Calculated properties

Task: estimate the r2SCAN result for a (0 1 0)-oriented surface of ScAgSnS3 in Cmcm (20.5 Å thick film).
Answer: ionization potential 5.23 eV

Task: estimate the DSH result for mercury-site cadmium in HgZnS2 in Pmc21 (12.5% Cd doping).
Answer: computed largest energy gap near the Fermi level 2.096 eV and computed energy separation between the highest filled and lowest empty states 2.096 eV